DFT results

We ran r2SCAN meta-GGA on ZnGaON [Pmc21] (at 300 K) and found that its 50% thermal conductivity accumulation frequency is 67 cm-1 and its 90% thermal conductivity accumulation frequency is 171 cm-1.